r²SCAN on r²SCAN+rVV10 geometries gives an isolated slab with 8 metal-atom layers built from bulk antipolar Pbca ZrO2 in the (210) orientation (indexed in a 10.1 × 5.3 × 5.1 Å basis, double-sided H2O adsorption, 6 per side per 74 Å² cell) (remark: the same calculation in r2SCAN+rVV10 missed its lab check) a surface energy σ (mean of both faces, relative to the crystal and free H2O at 0 K) of -0.33 J m-2 and a ΔE_ads per H2O vs. the bare slab (exothermic if negative) of -1.516 eV.
r²SCAN+rVV10 predicts that a freestanding Hf0.5Zr0.5O2 membrane with (101) faces and 5 cation layers, derived from the tetragonal P42/nmc polymorph (indices based on a 3.6 × 3.6 × 5.2 Å unit cell, layered Hf/Zr ordering, 5 adsorbed H2O per face, 45 Å² surface cell) (remark: this method missed its lab check; it may have no barrier to the lower form; only metastable) has a surface energy σ (mean of both faces, relative to the crystal and free H2O at 0 K) of -0.56 J m-2.